Simulation summary

r2SCAN+rVV10+SOC run on Mo12PtGe3 (Pmmm), neutral Mo vacancy (site 3 of 5), 32-atom cell, from the pure elements (remark: doubtful: it includes the strain energy of another functional's geometry) finished: formation enthalpy = 2.81 eV
DFT (PBEsol) run on NbInO3, neutral V_In center in a sheet, vs. pure elements, 30 atoms/cell finished: formation enthalpy = 1.25 eV
DFT (r2SCAN) run on TiZrSi (#129), neutral N_i center, vs. pure elements, 24 atoms/cell finished: formation enthalpy = -2.56 eV
MACE-MPA-0 (machine-learned potential) run on InAg2Au2 (#160), neutral V_Ag center (next to 9 Ag and 3 In), vs. pure elements, 35 atoms/cell finished: formation enthalpy = 0.55 eV
DFT (r2SCAN) run on V4AuCuC2 (P-6m2), neutral V vacancy (site 1 of 2), 32-atom cell, from the pure elements finished: formation enthalpy = 3.45 eV
DFT (PBEsol) run on ordered Sc2Hf0.5Ti0.5O5 (#8), neutral V_O center (site 5 of 10), vs. pure elements, 48 atoms/cell finished: formation enthalpy = 6.57 eV
DFT (r2SCAN) run on WNb5 (#65), neutral V_Nb center (next to 12 Nb and 2 W), 24-atom simulation cell, Nb-rich chemical potentials finished: formation enthalpy = 3.49 eV
WC run on TaHf2VC4 (#166), neutral Vac_V center, vs. pure elements, 32 atoms/cell (remark: doubtful: it includes the strain energy of another functional's geometry) finished: formation enthalpy = 6.84 eV
hybrid DFT (HSE06) run on ZrWTi3C5 (R3m), neutral W-on-Zr antisite, 40-atom cell, from the pure elements (remark: doubtful: it includes the strain energy of another functional's geometry) finished: formation enthalpy = 1.68 eV
hybrid DFT (HSE06) run on Al2In3N3As2 (#8), neutral V_In center (site 1 of 3), vs. pure elements, 30 atoms/cell (remark: doubtful: it includes the strain energy of another functional's geometry) finished: formation enthalpy = 2.17 eV
DFT (r2SCAN) run on ordered Ta7W0.5Mo0.5 (#123), neutral H_i center, vs. pure elements, 32 atoms/cell finished: formation enthalpy = -0.41 eV
DFT (r2SCAN) run on SnGaMg14 (#187), neutral Ga_Mg center (next to 12 Mg), vs. pure elements, 32 atoms/cell finished: formation enthalpy = -0.39 eV